Computed values

formula, symmetry, case, functional, remark, result
zinc-blende GaP, F-43m, "N on P's site next to interstitial H, charge +1, atom: P with 4 Ga at 2.29 to 2.40 Å, 3.4 Å from the defect", HSE06 ΔSCF on r2SCAN geometries, "such values missed their lab check, which had only other elements; one k-point can split like atoms by about 0.3 eV", change in phosphorus 2p binding energy from its perfect-crystal value 0.51 eV
InP, -, "P–Cd defect pair (P_{In}–Cd_{In}), charge -1, atom: P with 3 P at 2.21 to 2.26 Å, part of the defect", HSE06 ΔSCF on r2SCAN geometries, "such values missed their lab check, which had only other elements; one k-point can split like atoms by about 0.3 eV", change in phosphorus 2p binding energy from its perfect-crystal value 1.38 eV
zircon (ZrSiO₄), -, "vacancy–P defect pair (Vac_{O}–P_{Si}), charge +1, atom: P with 3 O at 1.60 Å, part of the defect", r2SCAN ΔSCF, "such values missed their lab check, which had only other elements", "P 2p binding energy minus that of phosphorus substituting for silicon in charge state +1 -1.85 eV; initial-state component of the P 2p XPS chemical shift, referenced to phosphorus substituting for silicon in the +1 charge state -1.37 eV; final-state contribution to the P 2p core-level shift relative to P on the Si site in charge state +1 -0.48 eV"